| formula | symmetry | functional | result |
|---|---|---|---|
| hexagonal KLuPo2 | P6_3/mmc, No. 194 | DFT (r2SCAN) | hole effective mass m_h* harmonically averaged over directions 0.292 m_0 |
| monoclinic K3Lu3Se4S2 | C2/m, No. 12 | DFT (PBEsol) | hole effective mass m_h* harmonically averaged over directions 0.407 m_0; polycrystalline shear modulus in the Voigt-Reuss-Hill approximation 25.48 GPa; E_Hill 63.59 GPa; highest Γ-point phonon frequency of the simulation cell 245.2 cm^-1; energy relative to the composition-weighted average of KLuSe2 and KLuS2 in their P-3m1 forms 4.133 meV/atom; Poisson's ratio ν_H in the Hill approximation 0.247 |